Simulation summary

Formula  Case  Theory  Length of the C–Hf bond formed in the reaction, in the product geometry [Å]
HfF4 (100)  ligand transfer F* + In(CH3)3 → CH3* + InF(CH3)2, which hands CH3 to a top Hf atom (originally bonded to 6 F), cell area 1.52 nm²  r²SCAN+rVV10  2.16